[rev-vdW-DF2//r2SCAN+rVV10] Ru(EtCp)(dmpd)-exposed amorphous Al2O3 (7.2 OH·nm⁻²) carrying O-Ru(EtCp)* from reaction with O-H*, with Hdmpd released, reaction Ru(EtCp)* + H2 → RuH(EtCp)* + H* (with that H on an atom that held the fragment), in-plane cell area 1.11 nm² (remark: not checked against measurements; a bond of the adsorbed molecule is much longer than in the gas; one patch of a glass that a learned potential made; the slab has a lower form): barrier height measured from the adsorbed state = 0.77 eV
[r2SCAN+rVV10] pristine Cu(111), reaction C4H7O2* + H2 → nPrCOOH + H* at a full inhibitor layer of butanoic acid (bound by nPrCOOH → C4H7O2* + ½ H2; 6.1 per nm²), in-plane cell area 1.48 nm² (remark: this method missed its lab check on layers' densities and losses): barrier height measured from the adsorbed state = 0.72 eV, ΔE_TS (vs. separated reactants) = 0.61 eV, reaction energy to the adsorbed products, relative to the separated reactants = -0.09 eV, reaction energy to the fully separated products, referenced to the separated reactants = 0.55 eV, ΔE_des (gaseous product) = 0.65 eV
[r2SCAN+rVV10] clean TiN(100), reaction SiMe2(C2H4CF3)(NMe2) → SiMe2(C2H4CF3)* + NMe2* (SiMe2(C2H4CF3)(NMe2) = (dimethylamino)dimethyl(3,3,3-trifluoropropyl)silane), in-plane cell area 1.16 nm² (remark: this method missed its lab check on barriers): barrier height measured from the adsorbed state = 1.21 eV, ΔE_TS (vs. separated reactants) = -0.19 eV
[r2SCAN+rVV10] pristine W(110), reaction MoO2Br2 → MoO2Br2* (between the inhibitors) at a full inhibitor layer of butanethiol (bound by BuSH → C4H9S* + ½ H2; 6.1 per nm²), less one molecule per cell,, in-plane cell area 1.48 nm² (remark: not checked against measurements; the adsorbed precursor is ionized, so this holds only at about one per cell; the inhibitors move aside, over an unknown barrier; the reference layer relaxed to a lower form; the top may be a constrained point on the way into the layer): barrier height measured from the adsorbed state = 0.57 eV
[rev-vdW-DF2//r2SCAN+rVV10] α-cristobalite SiO2(101) slab terminated by single silanols at a coverage of 4.9 nm⁻², reaction O-H* + RuCp2 → O-Ru(C5H5)* + CpH (RuCp2 = bis(cyclopentadienyl)ruthenium), in-plane cell area 1.63 nm² (remark: r2SCAN+rVV10 missed its lab check on barriers): barrier height measured from the adsorbed state = 1.71 eV, ΔE_TS (vs. separated reactants) = 1.01 eV
[optB88-vdW//r2SCAN+rVV10] β-Si3N4(0001) surface terminated with 6.0 Si-H and 6.0 NH groups per nm², reaction Si-H* + RuCp2 → Si-Ru(C5H5)* + CpH (RuCp2 = bis(cyclopentadienyl)ruthenium), in-plane cell area 1.50 nm² (remark: r2SCAN+rVV10 missed its lab check on barriers; a lower path may exist): barrier height measured from the adsorbed state = 2.48 eV, ΔE_TS (vs. separated reactants) = 1.75 eV
[r2SCAN+rVV10] amorphous WO3 with 4.1 OH per nm² (a model of tungsten's native oxide), carrying the product of MoO2(acac)2 → MoO2(acac)* + acac*, reaction MoO2(acac)* + H2 → MoHO2* + Hacac, in-plane cell area 1.46 nm² (remark: not checked against measurements; one patch of a glass that a learned potential made; the precursor's own reaction is doubtful): barrier height measured from the adsorbed state = 1.13 eV, ΔE_TS (vs. separated reactants) = 1.06 eV, reaction energy to the adsorbed products, relative to the separated reactants = 0.94 eV
[RPBE//r2SCAN+rVV10] pristine Ru(0001), reaction C6H17N2Si* → CH2* + C5H15N2Si* at a full inhibitor layer of bis(dimethylamino)dimethylsilane (bound by SiMe2(NMe2)2 → SiC6H17N2* + ½ H2; 1.9 per nm²), in-plane cell area 1.57 nm² (remark: r2SCAN+rVV10 missed its lab check on layers' densities and losses): E_a = 0.33 eV